compound	space group	case	method	remark	result
perovskite NaSbO3	Pnma	(100) surface, 11.0 Å film	DFT-PBEsol	-	surface formation energy 1.22 J/m^2
half-Heusler TiCoAs	-	neutral V<sub>Ti</sub>, 24-atom cell, μ<sub>i</sub> = μ<sub>i</sub>(pure element)	PW91	-	formation enthalpy 3.88 eV
MnFeNi	P3m1	(11-20) surface, 6.1 Å film	DFT-PBEsol	doubtful: a missing or small moment may come from starting with too little spin, or none	D(E) averaged from about 0.2 eV below to about 0.2 eV above E<sub>F</sub> 1.616 states/eV per atom
GeSb2Se4	R3m	-	rev-vdW-DF2	-	atomic volume 26.0 Å3/atom
Ge<sub>3</sub>Si<sub>3</sub>N<sub>8</sub>	R3	neutral V<sub>Ge</sub>, cell size N<sub>atoms</sub> = 28	DFT-r2SCAN	-	theoretical largest gap near E<sub>F</sub> 1.883 eV; theoretical E<sub>gap</sub> (HOMO-LUMO) 0.498 eV
Cd<sub>3</sub>Hg<sub>2</sub>S<sub>4</sub>Se	R3m	-	DFT-r2SCAN	-	theoretical lowest direct band-gap energy E<sub>dir</sub> 0.383 eV
GdGaO<sub>3</sub> (001) surface	C2/m	slab thickness = 5.8 Å	DFT-PBEsol	-	ionization energy 6.78 eV
CaPd<sub>2</sub>As<sub>2</sub>	-	(100) film, about 9 Å thick, orientation given in the ordered crystal's axes, with phosphorus in place of the outermost arsenic	DFT-r2SCAN	-	work function 4.01 eV